Calculated properties

According to HSE06, ordered ZnS0.6Se0.2Te0.2(100) surface (space group Imm2) (slab thickness = 7.9 Å) has a calculated direct band gap of 2.508 eV. According to PBE, ordered Hf0.5Zr0.5O2 (space group P21/m) has a calculated direct band gap of 4.349 eV.